Within GGA-PBE, MgO2Zn(11-20) [#160] (6.5-Å-thick slab) is found to have a surface energy of 1.1 J/m2.
Within B3LYP, AsIn3P2 [#156] is found to have a computed smallest direct gap of 1.132 eV.